Computed values

When gamma''-NbNi3 (I4/mmm) is calculated with DFT (r2SCAN), the calculated density is 9.26 g/cm3, the signed distance to the hull of all other phases (positive above) is 7 meV per atom, the cohesive energy (E_coh) is 5.37 eV/atom and the total DOS at the Fermi energy is 0.38 per eV per atom.
When CsBrF (I4/mmm) is calculated with DFT (r2SCAN), the calculated density is 4.16 g/cm3, the signed distance to the hull of all other phases (positive above) is -18 meV per atom and the cohesive energy (E_coh) is 2.93 eV/atom.